Simulation summary

La3BiO in R-3m by r2SCAN meta-GGA -> mean density of states in a window of roughly ±0.4 eV centred on E<sub>F</sub> 1.031 states/eV per atom